{"formula": "V_O with 2 added F near the a-Al2O3/a-InGaZn4O7 interface", "case": "distance from interface 2 into the amorphous InGaZn4O7: 0.2 Å", "xc": "DFT-HSE06", "remark": "one site in one model; a lower structure may be missing; not checked against measurements", "interstitial-F binding energy (positive if bound) relative to 2 separate F_i 7.0 Å into amorphous InGaZn4O7, Fermi energy at the a-InGaZn4O7 VBM [eV]": -3.45, "interstitial-F binding energy (positive if bound) relative to 2 separate F_i 7.0 Å into amorphous InGaZn4O7, Fermi energy at the a-InGaZn4O7 gap center [eV]": 1.50}